CrCeBO5 (space group C2/c) / r2SCAN+U / enthalpy of formation: -2.9 eV/atom